Calculated properties

When the band of the bend of OH bonded to Si (mixed with the motion of the slab's own bonds; Si-O stretch of OH bonded to Si; the 2nd highest in wavenumber of 3 such; one mode per cell) at the reacting site before the step O-H* + SiMe3(OEt) → O-SiMe2(OEt)* + CH4 on amorphous SiO2 surface carrying 4.1 × 10¹⁴ OH/cm² (1.5 nm² supercell) is calculated with DFT-PBEsol (remark: such values missed their lab check in r2SCAN+rVV10; one small patch, and a learned potential made the glass; less sure, as it couples to atoms that were held), the wave number (harmonic) is 853 cm^-1.